First-principles data

Compound, Symmetry, Theory, Formation energy from the elements [eV atom⁻¹]
Ca12Ni6In, #204, r2SCAN, -0.09